According to r2SCAN meta-GGA, niobium-doped α-Ga2O3 (R-3c), 3.12% Ga-site substitution, 1.3×10²¹ cm⁻³ (periodic array of neutral dopants, at the undoped r2SCAN lattice, site symmetry 3) (remark: not checked against measurements) has a mean nearest-neighbor distance of Nb of 2.103 Å, a shortest nearest-neighbor distance of Nb of 2.061 Å, a longest nearest-neighbor distance of Nb of 2.146 Å, a displacement of Nb from the lattice site of 0.01 Å, a magnetic moment per dopant of 1.93 μB and a mean nearest-neighbor distance of the replaced atom in the undoped host of 1.999 Å.